Simulation summary

tetragonal FeO₆Sr₂Ta [P4/mmm, no. 123], +3% (001) biaxial strain by vdW-DF-cx => net magnetic moment μ 0.4 μB per atom
orthorhombic Co₆FePd [Cmmm, no. 65] by r²SCAN => net magnetic moment μ 1.8 μB per atom
hexagonal Hg₃Ru₂Y [P6/mmm, no. 191], lattice parameters set to YRu₂Zn₃ values by WC => net magnetic moment μ 0.0 μB per atom
orthorhombic Al₂BiIrO₈ [Cmmm, no. 65] by TM => net magnetic moment μ 0.1 μB per atom
CsCl-type MnRh by optB88-vdW => net magnetic moment μ 2.0 μB per atom
trigonal Hf₃Se₇TeV [P3m1, no. 156] by optB88-vdW => net magnetic moment μ 0.1 μB per atom
MnH2 [I4/mmm] by HSE06+SOC (remark: not the ground state) => net magnetic moment μ 0.0 μB per atom
CrAu2 [Pnma], at 3 GPa by TASK => net magnetic moment μ 0.0 μB per atom
cubic AuMn [Pm3̄m, no. 221] by rMS-RPBEl => net magnetic moment μ 0.0 μB per atom
MoMnFeZn [F-43m], -4.5% biaxial strain in the (001) plane by GGA-PBEsol => net magnetic moment μ 0.5 μB per atom
tetragonal Cd₄MnS₄Se [I4̄, no. 82], magnetic moments reversed on every other (001) plane by r²SCAN => net magnetic moment μ 0.0 μB per atom
rhombohedral Au₂SnU [R3̄m, no. 166], +0.75% [11̄00] uniaxial strain by r²SCAN => net magnetic moment μ 0.0 μB per atom
trigonal Co₄MnPd [P3m1, no. 156] by r²SCAN => net magnetic moment μ 1.8 μB per atom
tetragonal BiCuFe [P4/nmm, no. 129] by DFT-LDA => net magnetic moment μ 0.8 μB per atom
monoclinic MnSn [C2/m, no. 12] by r²SCAN => net magnetic moment μ 1.7 μB per atom
rhombohedral CoRu₆ [R3̄m, no. 166], 1.5 GPa by DFT-LDA => net magnetic moment μ 0.0 μB per atom
rhombohedral O₃SbTi [R3m, no. 160] by MS2 => net magnetic moment μ 0.2 μB per atom
rhombohedral Co₃GeRuSi₃ [R3, no. 146], -2% (0001) biaxial strain by GGA-PBEsol => net magnetic moment μ 0.1 μB per atom
cubic Br₆K₂NaU [Fm3̄m, no. 225] by PBEsol+U => net magnetic moment μ 0.3 μB per atom
Ce2Pt4ZnSn3 [P-4m2] by r²SCAN => net magnetic moment μ 0.2 μB per atom
trigonal Ni₂Pt₇ [P3̄1m, no. 162], magnetic moments reversed on every other (112̄0) plane by r²SCAN => net magnetic moment μ 0.0 μB per atom
FeOI [P2/c] by optB88-vdW => net magnetic moment μ 0.0 μB per atom
CaMn2P2 [I4/mmm], spins ferromagnetic by SOGGA11 => net magnetic moment μ 0.4 μB per atom
tetragonal LaMnPb₂Ti [I4̄m2, no. 119] by optB88-vdW (remark: not the ground state; doubtful) => net magnetic moment μ 0.4 μB per atom
orthorhombic Mg₂O₃V [Immm, no. 71], under uniaxial strain of +2% in the [010] direction, other dimensions fixed by GGA-PBEsol => net magnetic moment μ 0.0 μB per atom
Ba3Sc2Cr2As2O5 [I4/mmm], -3% biaxial strain in the (100) plane by r²SCAN => net magnetic moment μ 0.0 μB per atom
trigonal Se₆Ti₂W [P3̄1m, no. 162] by PBEsol+SOC => net magnetic moment μ 0.2 μB per atom
hexagonal AlCr₃N₂ [P6₃/mmc, no. 194] by r²SCAN => net magnetic moment μ 1.2 μB per atom
orthorhombic IrSi₂U [Immm, no. 71] by PBEsol+SOC (remark: doubtful) => net magnetic moment μ 0.3 μB per atom
orthorhombic Co₃PdPt [Imm2, no. 44], lattice parameters set to FeCo₃Pd values by r²SCAN => net magnetic moment μ 1.3 μB per atom
orthorhombic Co₂IrW [Cmcm, no. 63], -0.8% (010) biaxial strain by GGA-PBEsol => net magnetic moment μ 0.1 μB per atom
CuAgBiF8 [Cm] by HSE => net magnetic moment μ 0.1 μB per atom